{"compound": "MoSi2-type FeAl₂", "system": "double counting: fixed, kelvin: 600, wavelength: 633", "method": "r²SCAN+DMFT at 600 K with a fixed double counting", "E_g from paramagnetic DMFT optics [eV]": 0.0}